Computed values

Calculations on CuFeO(OH)2F in P1 with r²SCAN+U+rVV10 (remark: the magnetic order is undecided) yield a net moment of 0.00 μB/atom.
With DFT-r2SCAN, we obtain for a (210) slab of NbNiGe in Pnma (nonmagnetic calculation) a work function of 4.58 eV.
With DFT-r2SCAN, we obtain for Ca<sub>3</sub>Hf<sub>2</sub>O<sub>7</sub> in Cmc2<sub>1</sub> a calculated band gap of 5.04 eV.
Calculations on Sr4TaP in P-3m1 with DFT-r2SCAN yield a largest atomic moment of 0.07 μB, a magnetisation of 0.01 T and a size of the spin polarisation at Fermi level of 7 %.
With DFT-r2SCAN, we obtain for ordered ScSn<sub>0.5</sub>Ge<sub>0.5</sub> in C2/m a volume of 20.8 Å³/atom.
With DFT-r2SCAN, we obtain for AlVO4-type AlPO4 in P-1 a bulk modulus of 144 GPa. In the lab, AlPO4 (berlinite, P3121) shows a bulk modulus of 36 GPa (single crystal, isothermal, pressure derivative assumed 4, static compression).
Calculations on Y<sub>10</sub>TiB<sub>16</sub>O<sub>3</sub> in P-3m1 with DFT-r2SCAN yield an energy of formation of -1.17 eV/atom.
With DFT-r2SCAN, we obtain for ZnWN<sub>2</sub> in R3m a calculated band gap of 0.63 eV.
Calculations on CoGa<sub>2</sub>VTe<sub>6</sub> in R-3m with PET-OMat, harmonic, on a structure that the potential relaxed and DFT didn't yield a lowest optical phonon at Γ (negative if imaginary) by a learned potential of 3 cm⁻¹, a highest phonon at Γ without the LO shift by a learned potential of 239 cm⁻¹, a lowest phonon among the waves that double the cell (negative if imaginary) by a learned potential of 2 cm⁻¹, a most imaginary phonon (negative, or 0 if there is none) by a learned potential of 0 cm⁻¹, a top of the phonon spectrum by a learned potential of 239 cm⁻¹ and a mean phonon frequency by a learned potential of 124 cm⁻¹.
With r²SCAN+rVV10, we obtain for Mo<sub>5</sub>P<sub>3</sub> in Pm a density of 8.30 g/cm³, an energy above competing phases of 106 meV/atom, a cohesive energy of 5.52 eV/atom and a states at Fermi level of 0.51 per eV per atom.
Calculations on Al<sub>2</sub>HfSe<sub>5</sub> in P3m1 with r²SCAN+rVV10 yield a density of 5.48 g/cm³, an energy above competing phases of 15 meV/atom, a cohesive energy of 4.65 eV/atom and a states at Fermi level of 0.03 per eV per atom.
Calculations on the (11-6) surface of Ba8Mn8O21 in C2 with DFT-r2SCAN (remark: perhaps lowered by a distortion) yield a surface energy of 1.08 J/m2.
With DFT-HSE06, we obtain for LuCuZnAs<sub>2</sub> in P3m1 a calculated band gap of 0.55 eV.
Calculations on HgGeSb<sub>2</sub> in I-42d with DFT-r2SCAN yield a volume of 31.5 Å³/atom.
Calculations on Na<sub>3</sub>MoO<sub>5</sub> in I4/mmm with G₀W₀@r²SCAN yield a least direct gap by G0W0 from r2SCAN of 5.34 eV and an excess of the least direct gap over the band gap by G0W0 from r2SCAN of 0.00 eV.
Calculations on Na8MgIn6TiS16 in R-3m (start: r²SCAN) with derived from DFT (r²SCAN) yield a band gap of the r2SCAN run from which G0W0 starts of 0.47 eV.
Calculations on CaY2Ag2O5 in P21/c with DFT-r2SCAN yield a volume of 16.0 Å³/atom.
Calculations on PtTi<sub>2</sub>O<sub>6</sub> in Pbcn with DFT-r2SCAN yield an energy of formation of -2.39 eV/atom.
With r²SCAN+rVV10, we obtain for delafossite CuRhO<sub>2</sub> in R-3m a bulk modulus of 189 GPa.
With r²SCAN+U, we obtain for YMnInO5 in P21/c a density of 5.98 g/cm³ and an energy above competing phases of 123 meV/atom.
Calculations on BaBiCuF<sub>7</sub> in P2<sub>1</sub>/c with DFT-r2SCAN yield a volume of 14.4 Å³/atom.
With r²SCAN+rVV10, we obtain for LaAsS in Pnma a net moment of 0.00 μB/atom.
With r²SCAN+rVV10, we obtain for Nb3InBi in I4mm a density of 8.99 g/cm³, an energy above competing phases of 131 meV/atom, a cohesive energy of 5.07 eV/atom and a states at Fermi level of 0.55 per eV per atom.
Calculations on Mg(VO)<sub>2</sub>(PO<sub>4</sub>)<sub>2</sub> in C2/m with r²SCAN+U yield a net moment of 0.00 μB/atom.